At the r²SCAN level, a Fe2TeO6(001) slab [#136] (17.9 Å thin film) (remark: not the ground state) shows a density of states within about 0.2 eV of the Fermi level of 0.305 states/eV per atom, a spin polarisation near the Fermi level of 17.33 % and a largest spin moment on one atom of 3.922 μB.
According to r²SCAN, a CeNi2SiGe(100) slab [#107] (8.2 Å thin film) has a density of states within about 0.2 eV of the Fermi level of 1.499 states/eV per atom.
According to GGA-PBEsol, a Li2Ag5(100) slab [#12] (9.7 Å thin film) has a density of states within about 0.2 eV of the Fermi level of 0.296 states/eV per atom.
At the AM05 level, LiSc [#123] shows a density of states within about 0.2 eV of the Fermi level of 1.186 states/eV per atom and a mean Fermi velocity of 2.849 10⁵ m/s.
According to LDA, a slab model of the (110) surface of GaCo (thickness ≈ 12 Å, Hf substituted for the outermost Ga) has a density of states within about 0.2 eV of the Fermi level of 0.643 states/eV per atom and a largest spin moment on one atom of 0.000 μB.
At the GGA-PBEsol level, a BaCu2PAs(100) slab [#107] (6.1 Å thin film) (remark: doubtful) shows a density of states within about 0.2 eV of the Fermi level of 0.628 states/eV per atom.
According to GGA-PBEsol, a Pd(111) slab (17.9 Å thin film) has a density of states within about 0.2 eV of the Fermi level of 2.146 states/eV per atom.
At the r²SCAN level, a Ru5Pt(010) slab [#59] (6.4 Å thin film) shows a density of states within about 0.2 eV of the Fermi level of 1.149 states/eV per atom.
According to LDA, a Mn2CdSi(110) slab [#123] (3.9 Å thin film) has a density of states within about 0.2 eV of the Fermi level of 0.811 states/eV per atom, a spin polarisation near the Fermi level of -44.18 % and a largest spin moment on one atom of 3.401 μB.
At the GGA-PBE level, Pt2GeSi [#26] shows a density of states within about 0.2 eV of the Fermi level of 0.233 states/eV per atom.
According to LDA (VWN), a Ni3Sn(0001) slab [#194] (10.6 Å thin film) (remark: doubtful) has a density of states within about 0.2 eV of the Fermi level of 0.880 states/eV per atom.
At the GGA-PBE level, a GaPb2Sn2(100) slab [#13] (18.3 Å thin film) shows a density of states within about 0.2 eV of the Fermi level of 0.409 states/eV per atom.
According to GGA-PBE, a Nb2AsP(010) slab [#44] (6.9 Å thin film) has a density of states within about 0.2 eV of the Fermi level of 0.599 states/eV per atom.
At the r²SCAN level, a theta-TaN(11-20) slab [#187] (7.3 Å thin film) shows a density of states within about 0.2 eV of the Fermi level of 0.487 states/eV per atom.
At the optB88-vdW level, an AuNiSb2(11-20) slab [#164] (6.3 Å thin film) (remark: doubtful) shows a density of states within about 0.2 eV of the Fermi level of 0.604 states/eV per atom.
At the r²SCAN level, a Si-II(001) slab (4.6 Å thin film) (remark: doubtful) shows a density of states within about 0.2 eV of the Fermi level of 0.348 states/eV per atom.
At the GGA-PBE level, RuNi [#166] shows a density of states within about 0.2 eV of the Fermi level of 1.296 states/eV per atom and a mean Fermi velocity of 3.696 10⁵ m/s.
According to GGA-PBE, a Zr2Al(101) slab [#140] (12.7 Å thin film) has a density of states within about 0.2 eV of the Fermi level of 1.153 states/eV per atom.
According to GGA-PBE, the (100) surface of Fe3PtNi2 [Cmmm] (3.7 Å film) has a density of states within about 0.2 eV of the Fermi level of 1.040 states/eV per atom, a spin polarisation near the Fermi level of -53.44 % and a largest spin moment on one atom of 2.989 μB.
At the GGA-PBE level, a C54 TiSi2(001) slab (10.6 Å thin film) shows a density of states within about 0.2 eV of the Fermi level of 0.582 states/eV per atom.
At the r²SCAN level, PtTe [#194] shows a density of states within about 0.2 eV of the Fermi level of 0.544 states/eV per atom.
According to LDA, an YAg2(100) slab [#139] (5.4 Å thin film) has a density of states within about 0.2 eV of the Fermi level of 0.806 states/eV per atom.
At the GGA-PBEsol level, a slab model of the (110) surface of FeRh (thickness ≈ 11 Å, Zr substituted for the outermost Fe) shows a density of states within about 0.2 eV of the Fermi level of 1.026 states/eV per atom, a spin polarisation near the Fermi level of -38.84 % and a largest spin moment on one atom of 3.147 μB.
At the GGA-PBEsol level, a slab model of the (11-20) surface of Rh (thickness ≈ 8 Å, Pd substituted for the outermost Rh) shows a density of states within about 0.2 eV of the Fermi level of 1.930 states/eV per atom.